Simulation summary

bixbyite In2O3 (Ia-3), point defect Mn_In, charge 0, spin 2, on the In site with 6 O at a mean 2.19 Å, about C2 symmetry, nucleus: In with 6 O at 2.14 to 2.20 Å, 3.39 Å from the atom with the most spin, mean of 2 alike | HSE06 hybrid DFT (remark: the isotropic part lacks core polarization) | ¹¹⁵In isotropic hyperfine constant 9.37 MHz | axial hyperfine parameter b for indium-115 (with A∥ = a + 2b) 0.51 MHz
monoclinic InGaZnO4 (P2/m), point defect O_i, Ga and Zn ordered in rows, charge -1, spin 1/2, about Cs symmetry, nucleus: In with 7 O at 2.17 to 2.36 Å, 3.94 Å from the atom with the most spin | DD-PBE0 on HSE06 geometries (remark: this charge is never the stable one; the state is in doubt; the isotropic part lacks core polarization) | ¹¹⁵In isotropic hyperfine constant -80.6 MHz | axial hyperfine parameter b for indium-115 (with A∥ = a + 2b) 2.18 MHz